[r2SCAN+rVV10] trigonal Fr3IBr2 (P-3m1, no. 164): ⟨q_Bader⟩(Fr) = 0.83 e, ⟨q_Bader⟩(I) = -0.81 e, ⟨q_Bader⟩(Br) = -0.84 e